DFT results

Calculations on a substitutional gold impurity (Au_{Ge}) in germanium (at the measured lattice, charge +1, atom: Ge with 1 Au at 2.41 Å and 3 Ge at 2.44 Å, 2.4 Å from the defect) with PBEsol ΔSCF on r2SCAN geometries (remark: such values missed their lab check; the ground state's spin is unsure; one k-point can split like atoms by about 0.3 eV; less sure, as charge may have moved towards the hole) yield a Ge 2p binding energy shift with respect to the pristine bulk of -0.40 eV.